compound & system & functional & remark & lg(r$_{net}$ / s⁻¹) per site, competing pathways excluded, T = 150 °C & lg(r$_{net}$ / s⁻¹) per site, competing pathways excluded, T = 250 °C & lg(r$_{net}$ / s⁻¹) per site, competing pathways excluded, T = 350 °C \\
\hline
amorphous SiO$_{2}$ with 4.1 OH/nm² & reaction O-[C4H12NSi]* + Hf(NMe2)4 → O-Hf(NMe2)3* + [C4H12NSi]NMe2 (Hf(NMe2)4 = tetrakis(dimethylamido)hafnium) at a full inhibitor layer of bis(dimethylamino)dimethylsilane (bound by SiMe2(NMe2)2 + H* → SiC4H12N* + C2H7N; 2.1 per nm²), surface cell area 1.45 nm², p = 10 Pa & transition-state theory on optB88-vdW//r2SCAN+rVV10 & not checked against measurements; one patch of a glass that a learned potential made; the slab has a lower form; with estimated vibrations & -17.3 & -14.8 & -13.1 \\